First-principles data

[LDA] Cd2GeAs4 in Pnma, Tl substituting for Ge, 1 in 4 (remark: doubtful): calculated gap between filled and empty levels = 0.000 eV
[mTASK] La1 Ni1 Rh1 Si2 in I4̄m2, (100) face, 8.1 Å thin film: density of states within about 0.2 eV of the Fermi level = 0.460 states/eV per atom